With PBEsol, we obtain for SrS [Pm-3m] (at 4.5 GPa) an average electron effective mass of 0.30 m_0.
With PBEsol, we obtain for ZrTiPd2Si2 [R3m] an average electron effective mass of 0.90 m_0.
Calculations on Ge1 Li2 Se4 Sn1 [#8] with HSE06 yield an average electron effective mass of 0.32 m_0.
With TASK, we obtain for CH3GeNO [Pnma] an average electron effective mass of 2.09 m_0.
With PBEsol, we obtain for Cd1 Mg2 Mn1 Se1 Te3 [#6] (on the lattice of Mg2CdHgSeTe3) an average electron effective mass of 0.13 m_0.
With r²SCAN+D3(BJ), we obtain for Cl6 W1 [#148] (+4.5% shear strain between [1-100] and [11-20]) (remark: doubtful) an average electron effective mass of 1.13 m_0.
With SOGGA, we obtain for Br1 Cl4 In1 K4 [#8] (-2.4% biaxial strain in the (001) plane) (remark: doubtful) an average electron effective mass of 0.59 m_0.
With HSE06, we obtain for O3 Pb1 Sr1 [#167] an average electron effective mass of 0.36 m_0.
Calculations on C28H24N2O4S4 [#2] (at 1 GPa) with HSE06+D3(BJ) (remark: doubtful: the cell isn't fully relaxed) yield an average electron effective mass of 1.86 m_0.
With r²SCAN+D3(BJ), we obtain for Ca1 Mg1 O10 Ti4 [#38] (-1% uniaxial strain along [001]) (remark: doubtful) an average electron effective mass of 1.32 m_0.
Calculations on CO2-III [#64] with r²SCAN yield an average electron effective mass of 0.71 m_0.
Calculations on ordered W0.25Mo0.75Se2 [#187] (-3% biaxial strain in the (0001) plane, other dimensions held) with r²SCAN+D3(BJ) yield an average electron effective mass of 0.47 m_0.
Calculations on Mg2CdZn2Se5 [I-4m2] with TASK yield an average electron effective mass of 0.23 m_0.
With TASK, we obtain for Ba1 O4 Pb3 [#190] an average electron effective mass of 0.38 m_0.
Calculations on Hf1 Mo2 O10 Ti1 [#2] with HSE06 yield an average electron effective mass of 0.99 m_0.
With WC, we obtain for C4H7I2NTe2 [#9] (remark: doubtful) an average electron effective mass of 2.00 m_0.